First-principles data

Formula	Space group	System	Method	Remark	Result	experiment
Ti2MoSi	Ama2, orthorhombic	-	r2SCAN+SOC	-	DOS near E_F (about ±0.2 eV) 1.115 states/eV per atom	-
Sr2MgAg	P4mm, tetragonal	-	rVV10	-	DOS near E_F (about ±0.2 eV) 0.523 states/eV per atom; mean magnitude of the group velocity on the Fermi surface 4.729 10⁵ m/s	-
Mg3SnSe4	P4/mmm	on the lattice of Mg3SnS4	LDA	-	DOS near E_F (about ±0.2 eV) 0.034 states/eV per atom	-
La2AuZn	Pm, monoclinic	-	r²SCAN	-	DOS near E_F (about ±0.2 eV) 1.018 states/eV per atom; mean magnitude of the group velocity on the Fermi surface 2.758 10⁵ m/s; orientationally averaged unscreened plasma frequency 3.287 eV; product of resistivity and electron mean free path, averaged over directions 15.24 10⁻¹⁶ Ω m²	-
Zr2VAl3	R-3m	+1.2% uniaxial strain along [0001]	LDA	-	DOS near E_F (about ±0.2 eV) 1.056 states/eV per atom; maximum atom-resolved spin moment 0.001 μB; spin polarization near the Fermi level -4.49 %	-
W2MoC2Si	Amm2, orthorhombic	-	optPBE-vdW	-	DOS near E_F (about ±0.2 eV) 0.435 states/eV per atom	-
ordered LaTa0.5Nb1.5Rh2	C222, orthorhombic	-	HSEsol+SOC	-	DOS near E_F (about ±0.2 eV) 0.504 states/eV per atom	-
Sn7C	Pmm2, orthorhombic	-	LDA	-	DOS near E_F (about ±0.2 eV) 0.211 states/eV per atom	-
WMo2Re	P4/mmm, tetragonal	-	LDA	doubtful	DOS near E_F (about ±0.2 eV) 0.856 states/eV per atom; mean magnitude of the group velocity on the Fermi surface 4.391 10⁵ m/s	-
Y2ZnSb	Amm2, orthorhombic	-	r²SCAN	-	DOS near E_F (about ±0.2 eV) 0.654 states/eV per atom; mean magnitude of the group velocity on the Fermi surface 3.511 10⁵ m/s; orientationally averaged unscreened plasma frequency 3.082 eV; product of resistivity and electron mean free path, averaged over directions 20.57 10⁻¹⁶ Ω m²	-
YNi2Si2	I4/mmm, tetragonal	-	HSE06	-	DOS near E_F (about ±0.2 eV) 0.413 states/eV per atom	-
SrMgAgSi2	I-4m2, tetragonal	-	HSE06	-	DOS near E_F (about ±0.2 eV) 0.179 states/eV per atom	-
ScNi4Pb	Cmmm, orthorhombic	-	PBEsol	-	DOS near E_F (about ±0.2 eV) 0.903 states/eV per atom; G_H 57.27 GPa; Young's modulus (Voigt–Reuss–Hill average) 152.0 GPa; Poisson's ratio (Voigt–Reuss–Hill average) 0.327; longitudinal acoustic velocity (polycrystalline average) 4.911 km s⁻¹; polycrystalline transverse sound velocity 2.489 km s⁻¹	-
IrSi	P4/nmm, tetragonal	-	OFR2	-	DOS near E_F (about ±0.2 eV) 0.648 states/eV per atom	-
Zn3Au4Sn	Im-3m, cubic	-	PBEsol	-	DOS near E_F (about ±0.2 eV) 0.288 states/eV per atom	-
Bi3Sb2Te	P-3m1	-	BEEF-vdW	-	DOS near E_F (about ±0.2 eV) 0.679 states/eV per atom	-
Mg3Cu2In	P4/mmm, tetragonal	under biaxial strain of +1.5% in the (001) plane	PBEsol+SOC	-	DOS near E_F (about ±0.2 eV) 0.301 states/eV per atom	-
Mo3In	P4/mmm, tetragonal	in the unit cell of Ta3In	r2SCAN+SOC	-	DOS near E_F (about ±0.2 eV) 0.661 states/eV per atom; mean magnitude of the group velocity on the Fermi surface 3.304 10⁵ m/s	-
V6Sn2O	Fm-3m, cubic	-	r2SCAN+rVV10	-	DOS near E_F (about ±0.2 eV) 1.353 states/eV per atom	-
Tm2In	P63/mmc, hexagonal	under 4 GPa	r²SCAN	-	DOS near E_F (about ±0.2 eV) 2.552 states/eV per atom; spin polarization near the Fermi level -91.52 %; maximum atom-resolved spin moment 1.572 μB	-
Zr2As	I4/mmm	+2% uniaxial strain along [001]	PBEsol+SOC	-	DOS near E_F (about ±0.2 eV) 0.616 states/eV per atom	-
Ta2Ni3Rh	R-3m, rhombohedral	-	HSE06	doubtful: the average over energy may be far from the value at the Fermi level itself, and can even change the other way	DOS near E_F (about ±0.2 eV) 0.910 states/eV per atom	-
Cd2Ag3	Immm, orthorhombic	-	r²SCAN	-	DOS near E_F (about ±0.2 eV) 0.263 states/eV per atom	-
Ra2LaMoO6	Fm-3m, cubic	under biaxial strain of -1% in the (001) plane	HSE06	-	DOS near E_F (about ±0.2 eV) 0.320 states/eV per atom; strain energy E_s 2.975 meV/atom; average of the two in-plane principal stresses (tension taken as positive) -3.027 GPa	-
La3Zn2Ga	P4/mmm, tetragonal	under biaxial strain of +0.75% in the (100) plane	AM05	-	DOS near E_F (about ±0.2 eV) 1.102 states/eV per atom	-
TiMoPtAl	Pmmm, orthorhombic	-	LDA	-	DOS near E_F (about ±0.2 eV) 0.858 states/eV per atom; mean magnitude of the group velocity on the Fermi surface 3.113 10⁵ m/s	-
NiCuIn4	P4/mmm, tetragonal	-	r²SCAN	-	DOS near E_F (about ±0.2 eV) 0.338 states/eV per atom	-
IrNiSn4	P4/mmm, tetragonal	-	r2SCAN+rVV10	-	DOS near E_F (about ±0.2 eV) 0.282 states/eV per atom	-
Li3Zn	P4/mmm, tetragonal	-	HSE06	doubtful: it relaxed to a cell whose proportions differ from the given one's by over 8%	DOS near E_F (about ±0.2 eV) 0.366 states/eV per atom; mean magnitude of the group velocity on the Fermi surface 7.774 10⁵ m/s	-
MnAl	Pm-3m, cubic	under biaxial strain of -1.6% in the (110) plane	optPBE-vdW	-	DOS near E_F (about ±0.2 eV) 1.060 states/eV per atom; mean magnitude of the group velocity on the Fermi surface 2.585 10⁵ m/s; spin polarization near the Fermi level -82.69 %; maximum atom-resolved spin moment 1.834 μB; average of the two in-plane principal stresses (tension taken as positive) -4.528 GPa	unstrained MnAl (τ, P4/mmm): ordered moment = 1.94 μB (for Mn)
ordered Sr0.5Ca0.5IrFeSn2	C222, orthorhombic	-	PBEsol	not the ground state	DOS near E_F (about ±0.2 eV) 1.095 states/eV per atom; spin polarization near the Fermi level -47.05 %; maximum atom-resolved spin moment 2.073 μB	-
Cd2ScZn	F-43m, cubic	-	HISS+SOC	-	DOS near E_F (about ±0.2 eV) 0.284 states/eV per atom; mean magnitude of the group velocity on the Fermi surface 8.986 10⁵ m/s	-